DFT results

Ti2GaN MAX phase / HSE06 / density of states within about 0.2 eV of the Fermi level 0.306 states/eV per atom